Calculated properties

r2SCAN gives LaZn2Al4 (space group Cmmm) an electric field gradient Vzz at La of 4.07 ×10²¹ V/m², a quadrupole asymmetry parameter for lanthanum of 0.09, a magnitude of e²qQ/h at the La site of 20.3 MHz, a highest NQR transition frequency for La of 4.34 MHz, an electric field gradient Vzz at Zn of 0.85 ×10²¹ V/m² and a quadrupole asymmetry parameter for zinc of 0.49.
r2SCAN predicts that Zr3RhPt2Zn3 (space group P-62m, hexagonal) has an electric field gradient Vzz at Zr of -3.52 ×10²¹ V/m², a quadrupole asymmetry parameter for zirconium of 0.45, a magnitude of e²qQ/h at the Zr site of 15.0 MHz, a highest NQR transition frequency for Zr of 4.33 MHz, an electric field gradient Vzz at Rh of 7.63 ×10²¹ V/m² and a quadrupole asymmetry parameter for rhodium of 0.00.
r2SCAN+U predicts that CoFe3Sb2(PO4)6 (space group R3, rhombohedral) has an electric field gradient Vzz at Co of -15.6 ×10²¹ V/m², a quadrupole asymmetry parameter for cobalt of 0.00, a magnitude of e²qQ/h at the Co site of 158 MHz and a highest NQR transition frequency for Co of 33.9 MHz.
r2SCAN+rVV10 gives Cs3InO3 (space group C2/m, monoclinic) an electric field gradient Vzz at In of 15.0 ×10²¹ V/m², a quadrupole asymmetry parameter for indium of 0.13, a magnitude of e²qQ/h at the In site of 281 MHz and a highest NQR transition frequency for In of 46.7 MHz.
r2SCAN gives FeGe4P4 (space group P1, triclinic) an electric field gradient Vzz at Fe of 1.67 ×10²¹ V/m² and a quadrupole asymmetry parameter for iron of 0.24.
r2SCAN predicts that TiWC2 (space group R-3m) has an electric field gradient Vzz at Ti of 1.86 ×10²¹ V/m², a quadrupole asymmetry parameter for titanium of 0.00, a magnitude of e²qQ/h at the Ti site of 11.1 MHz, a highest NQR transition frequency for Ti of 2.38 MHz, an electric field gradient Vzz at W of -11.8 ×10²¹ V/m² and a quadrupole asymmetry parameter for tungsten of 0.00.
r2SCAN gives CsH2PO4 (space group P21/c) an electric field gradient Vzz at Cs of -1.09 ×10²¹ V/m², a quadrupole asymmetry parameter for cesium of 0.55, a magnitude of e²qQ/h at the Cs site of 0.091 MHz, a highest NQR transition frequency for Cs of 0.019 MHz, an electric field gradient Vzz at P of -3.77 ×10²¹ V/m² and a quadrupole asymmetry parameter for phosphorus of 0.73.
r2SCAN predicts that Ta5Mn (space group P4/mmm, tetragonal) has an electric field gradient Vzz at Mn of -3.24 ×10²¹ V/m², a quadrupole asymmetry parameter for manganese of 0.00, a magnitude of e²qQ/h at the Mn site of 25.9 MHz and a highest NQR transition frequency for Mn of 7.77 MHz.
r2SCAN+rVV10 predicts that C6H14Cl5MoN2O2 (space group P-1, triclinic) has an electric field gradient Vzz at Mo of 1.23 ×10²¹ V/m², a quadrupole asymmetry parameter for molybdenum of 0.85, a magnitude of e²qQ/h at the Mo site of 0.652 MHz and a highest NQR transition frequency for Mo of 0.177 MHz.
r2SCAN gives La2Rh3InAs4 (space group P-4m2, tetragonal) an electric field gradient Vzz at La of -1.38 ×10²¹ V/m², a quadrupole asymmetry parameter for lanthanum of 0.06, a magnitude of e²qQ/h at the La site of 6.87 MHz, a highest NQR transition frequency for La of 1.47 MHz, an electric field gradient Vzz at In of -3.35 ×10²¹ V/m² and a quadrupole asymmetry parameter for indium of 0.00.
r2SCAN predicts that La2Ni3PtGe4 (space group P-4m2, tetragonal) has an electric field gradient Vzz at La of 2.04 ×10²¹ V/m², a quadrupole asymmetry parameter for lanthanum of 0.73, a magnitude of e²qQ/h at the La site of 10.2 MHz and a highest NQR transition frequency for La of 2.06 MHz.
r2SCAN gives Sr2Ca3Mg4 (space group P-3m1, trigonal) an electric field gradient Vzz at Sr of 1.01 ×10²¹ V/m², a quadrupole asymmetry parameter for strontium of 0.00, a magnitude of e²qQ/h at the Sr site of 7.45 MHz and a highest NQR transition frequency for Sr of 1.24 MHz.